| crystal | space group | case | method | remark | result |
|---|---|---|---|---|---|
| bixbyite In2O3 | - | aluminum–silicon complex (Al_{In}–Si_{In}), charge +1, C1 symmetry, local vibrational mode: the 5th highest of 8 found about its light atoms, mostly of atoms other than the defect's Si and Al | r²SCAN | its lab check passed, but had no case like this; the structure may be metastable in r2SCAN; the defect has a further local mode, which wasn't calculated | change in harmonic wavenumber when the defect's silicon-28 atom is replaced by silicon-30 -1.1 1/cm; harmonic isotopic shift on replacing ¹⁶O with ¹⁸O at a site 1.84 Å from the defect's Al -20.2 1/cm |
| 4H-SiC | P63mc | P on Si's site next to Sc on Si's site, 4H polytype, charge +1, C1 symmetry, local vibrational mode: the only one, mostly of atoms other than the defect's P, in a phonon gap | r²SCAN | its lab check passed, but had no case like this | ¹²C→¹³C isotope shift of the harmonic frequency for one C atom 1.75 Å from the defect's P -16.6 1/cm |
| α-Ge | - | aluminum–hydrogen complex (Al_{Ge}–H_{i}), at the measured lattice, charge 0, Cs symmetry, local vibrational mode: the 2nd highest of 5, a bend or wag of H across its bonds to Ge and Al | r²SCAN | the cell may be too small; less sure, as it changed much with one k-point | harmonic frequency shift on replacing the defect's hydrogen with deuterium -155.6 1/cm; ratio of harmonic wavenumbers before and after replacing the H atom in the defect with deuterium 1.312 |